Simulation summary

## the gas-phase protolysis In(CH3O)2Cl + CH3OH → In(CH3O)3 + HCl
collision-limit rate theory on PBE0-D3(BJ)//ωB97X-D3(BJ) results
remark: the same calculation in ωB97M-V missed its lab check on rates; no saddle was found, and the real rate may be far lower
log10 of an upper bound on the rate constant in cm³ molecule⁻¹ s⁻¹ (100 °C, high-pressure limit): -24.2
log10 of an upper bound on the rate constant in cm³ molecule⁻¹ s⁻¹ (200 °C, high-pressure limit): -21.3
log10 of an upper bound on the rate constant in cm³ molecule⁻¹ s⁻¹ (300 °C, high-pressure limit): -19.4
log10 of an upper bound on the rate constant in cm³ molecule⁻¹ s⁻¹ (400 °C, high-pressure limit): -18.1

## the gas-phase protolysis WCl5 + CH3C(O)OH → W(CH3C(O)O)Cl4 + HCl
PBE0-D3(BJ)//ωB97X-D3(BJ) results
remark: the same calculation in ωB97M-V missed its lab check on activation energies; part of the path wasn't followed, so the barrier may be higher; strong spin-orbit coupling is left out
activation enthalpy at 298 K (from separated reactants, doublet path): -1.6 kJ/mol

## single Si vacancy in the near-interface region of Si3N4 on (001)-oriented Si, 3.8 Å into the Si from interface 1
HSE results
remark: one site in one model; the defect moves or rebonds away from this site; includes a wider rearrangement of the stack; its rebonding leaves an atom further out short of a bond; this method missed its lab check
transition level above valence band of Si (-1/-2): 0.98 eV

## I/Au(100) with 8.9 I atoms nm⁻² adsorbed on the originally clean surface, reaction I(g) → I(surface), 1.34 nm² cell
r2SCAN+rVV10 results
remark: this method missed its lab check; a rebuilt layer, which a real surface needn't reach
mean reaction energy (from zero up to this coverage): -2.04 eV

## an O vacancy near the interface of SiO2 on the polar faces of 4H-SiC, 0.7 Å into the amorphous SiO2 from interface 2, the C face, (000-1), of 4H-SiC against SiO2
r²SCAN results
remark: one site in one model; one charge is only metastable; the defect moves or rebonds away from this site; the same calculation in HSE06 missed its lab check
transition level above valence band of 4H-SiC (0/-2): 3.09 eV
transition level above valence band of 4H-SiC (-1/-2): 2.79 eV

## an extra Ru atom in amorphous WO3, charge +2, mean over cells' lowest sites
r²SCAN results
remark: a learned potential made the glass
Bader charge of Ru: 1.58 e
net spin moment: 1 μB

## reaction Rh(C2H4)2(acac)* → Rh(CH3C(O)CHC(CH2)O)(C2H4)2* + H* on Rh(211) precovered with 5.6 Al per nm², 1.78 nm² cell, acac: acetylacetonate
r2SCAN+rVV10//rev-vdW-DF2 results
remark: the same calculation in rev-vdW-DF2 missed its lab check on clean surfaces' barriers; it may split as it lands; the slab's lower magnetic state isn't used
activation barrier from the adsorbed reactant: 0.18 eV

## RhSi [Pnma, No. 62], freestanding 0.77 nm thick membrane with (010) surface orientation, made, 5 atomic layers
RPBE on rescaled r2SCAN geometries results
remark: this method missed its lab check on elements' work functions
work function: 4.67 eV

## TaN(001)/a-HfO2/TaN(001) stack with 4.8 extra O atoms per nm², Hf atom (bonded to 5 O at 2.03 to 2.29 Å and 1 N at 2.14 Å; bonded to the added N; 3.0 Å into the amorphous HfO2 from the electrode's outer plane) at N on O's site (2.1 Å into the amorphous HfO2 from the electrode's outer plane) in a stack
r2SCAN ΔSCF results
remark: atoms' shifts narrowly missed their lab check; one small model of the interface; the stack has a lower, rebuilt form; includes a wider rearrangement of the stack; the oxide's binding energies are probably too high
difference of the Hf 4f binding energy from that of gaseous HfF4 (the solid's counted from the Fermi level, and the gas's from the vacuum level): -8.68 eV

## thermal ALD of Ir on Ir(100) from Ir(acac)3, then H2O, doses: 10 Pa for 2 s then 100 Pa for 10 s, with 5 s purges, acac: acetylacetonate
a mean-field microkinetic model on rev-vdW-DF2 (worse than guessing on published processes) results
remark: this model missed its lab check; the model has no sink for the precursor's carbon, so any that stays limits growth; saturation is unsure, as dense layers rebuild the surface; the precursor may go on decomposing, so the real window may end far lower; the film may be impure
lowest temperature of the ALD window (scanned from 50 to 400 °C): 150 °C

## Al(N(CH3)2)3 adsorbed on Al-terminated θ-CuAl2(001) precovered with 21.9 Cu per nm², 1.83 nm² cell
RPBE//rev-vdW-DF2 results
remark: the same calculation in rev-vdW-DF2 missed its lab check on clean surfaces; the surface itself rearranges; the layer has a lower arrangement that the search missed; the layer is metastable
adsorption energy (negative if bound): -0.97 eV
change in adsorption energy from the clean surface (positive if weaker): 0.10 eV

## amorphous InGaO_x (In/Ga = 2/1), O atom (bonded to 1 In and 3 Ga; 3.66 Å from the defect) at interstitial H (charge -1; as a hydroxyl; nearest metals Ga at 2.3 Å, In at 2.4 Å, In at 2.5 Å, In at 2.7 Å and In at 2.8 Å)
r²SCAN results
remark: not checked against measurements; a learned potential made the glass; it may ionize in a larger cell; metals trap two of the electrons, and in HSE06 such forms are almost never as stable as charge +1; without the cell's charged background, about 0.2 eV higher per unit of positive charge; with the core hole its sign may differ
initial-state O 1s binding-energy shift (relative to its element's mean in the defect-free film): 0.39 eV
initial-state O 1s binding-energy shift (relative to the same atom without the defect): 0.28 eV

## (101)-oriented α-cristobalite SiO2 with a single-silanol surface concentration of 4.9 × 10¹⁴ cm⁻², C atom (bonded to 3 C and Sc; one of 2 alike) of intact adsorbed Sc(MeCp)3, coverage 0.61 per nm²
PBEsol ΔSCF on r2SCAN+rVV10 geometries results
remark: not checked against measurements; partly dissociated, with a bond stretched by over 18%
core-level C 1s binding-energy shift (relative to C bonded to 3 C and Sc in gaseous Sc(MeCp)3): -0.33 eV

## (-111) face of monoclinic-phase HfO2 hydroxylated to 2.3 terminal and 2.3 bridging OH nm⁻² with 2.3 coadsorbed H2O nm⁻², C atom (bonded to 2 O and C) of intact adsorbed acetic acid, coverage 0.76 per nm²
HSE06 ΔSCF on r2SCAN+rVV10 geometries results
remark: its lab check passed, but had no case like this; at best metastable, as a reacted form is lower; less sure, as electrons probably drifted into a level that the hole pulls down
core-level C 1s binding energy (from the vacuum level of the adsorbate-free surface, calibrated to one measured line): 294.53 eV

## pristine palladium (111) substrate, O atom (bonded to H and C, and to Pd of the surface) of intact adsorbed iPrOH, coverage 0.95 per nm²
PBEsol ΔSCF on r2SCAN+rVV10 geometries results
core-level O 1s binding energy (from the Fermi level, calibrated to one measured line): 532.31 eV

## ZB GaAs, point defect Ir(Ga), charge +1, spin 1/2, about C3v symmetry, nucleus: As with 1 Ir at 2.40 Å and 3 Ga at 2.48 Å, 2.4 Å from the atom with the most spin
r2SCAN on HSE06 geometries results
remark: sensitive to the k-mesh; rough, as it's sensitive to the k-mesh; the isotropic part lacks core polarization; in a test radical the isotropic part was over 25% off the all-electron value
isotropic ⁷⁵As hyperfine coupling a: 181 MHz
axial ⁷⁵As hyperfine coupling b (A∥ = a + 2b): 46.9 MHz